DFT results

When a random solid solution of B$_{0.633}$Ni$_{0.367}$As [#216] is calculated with r²SCAN, the mean separation between nearest-neighbor boron and arsenic atoms is 2.08 angstrom and the mean separation between nearest-neighbor nickel and arsenic atoms is 2.28 angstrom. When a random alloy of SnTe0.733As0.267 [Fm-3m] is calculated with r2SCAN+rVV10, the mean separation between nearest-neighbor tin and tellurium atoms is 3.14 angstrom and the mean separation between nearest-neighbor tin and arsenic atoms is 2.94 angstrom. We ran r²SCAN on a random solid solution of V$_{3}$Si$_{0.25}$Ir$_{0.75}$ [#223] and found that its mean separation between nearest-neighbor vanadium and silicon atoms is 2.63 angstrom and its mean separation between nearest-neighbor vanadium and iridium atoms is 2.65 angstrom. When a random solid solution of LaSc$_{0.75}$Pd$_{0.25}$O$_{3}$ [#62] is calculated with r²SCAN, the mean separation between nearest-neighbor scandium and oxygen atoms is 2.10 angstrom and the mean separation between nearest-neighbor palladium and oxygen atoms is 2.10 angstrom. We ran r²SCAN on a random solid solution of Al$_{3}$NiC$_{3}$ [#166] and found that its mean separation between nearest-neighbor aluminum and carbon atoms is 2.05 angstrom and its mean separation between nearest-neighbor nickel and carbon atoms is 2.04 angstrom. When a random solid solution of Ti$_{0.75}$V$_{0.25}$O$_{2}$ [#61] is calculated with r²SCAN, the mean separation between nearest-neighbor titanium and oxygen atoms is 1.96 angstrom and the mean separation between nearest-neighbor vanadium and oxygen atoms is 1.94 angstrom. When a random solid solution of LaTiCrAl$_{20}$ [#227] is calculated with r²SCAN, the mean separation between nearest-neighbor titanium and aluminum atoms is 2.70 angstrom and the mean separation between nearest-neighbor chromium and aluminum atoms is 2.67 angstrom. We ran r2SCAN+rVV10 on a random solid solution of Hg$_{0.371}$Zn$_{0.629}$Te [#216] and found that its mean separation between nearest-neighbor mercury and tellurium atoms is 2.81 angstrom and its mean separation between nearest-neighbor zinc and tellurium atoms is 2.64 angstrom.